Calculated properties

1. Si₆CSn₂Ge₃ (space group No. 5): DFT-PBEsol average volume per atom 20.5 A^3/atom
2. antiperovskite Ca3SnO (space group Pm-3m), +1.5% biaxial strain in the (110) plane: optPBE-vdW lowest optical-branch frequency at the BZ center (negative for an imaginary mode) 99.95 cm-1
3. ZrNb₃C₄ (space group No. 65): LAK average volume per atom 12.1 A^3/atom
4. CdMg₂S₃ (space group No. 156): DFT-r2SCAN average volume per atom 23.6 A^3/atom
5. Ni₂Ga (space group No. 140), at p = 8 GPa: DFT (LDA) calculated band gap 0.00 eV
6. HfVB₂ (space group No. 38): DFT-HSE06 electronic density of states near the Fermi level (within about 0.2 eV) 0.336 states/eV per atom, average v_F 4.960 10⁵ m/s
7. PtTe2 (space group P-3m1): SevenNet-l3i5 (machine-learned potential) lowest optical-branch frequency at the BZ center (negative for an imaginary mode) 91.11 cm-1
8. ordered Sc₀.₅In₀.₅N (space group No. 166), +1.5% equibiaxial strain in (0001), other strain components zero: DFT-r2SCAN calculated band gap 1.50 eV
9. YIr₂Sn (space group No. 139): DFT (LDA) electronic density of states near the Fermi level (within about 0.2 eV) 0.234 states/eV per atom, average v_F 8.563 10⁵ m/s
10. SnGeSi₄ (space group No. 156), under uniaxial strain of -1.6% in the [0001] direction: DFT-HSE06 average volume per atom 22.5 A^3/atom
11. Nb₂AgCl₁₂ (space group No. 2): r2SCAN+D3(BJ) ω_max(Γ) of the simulation cell 411.3 cm-1
12. Ba₄BiAs₃O₁₀ (space group No. 1): DFT-PBEsol average volume per atom 17.2 A^3/atom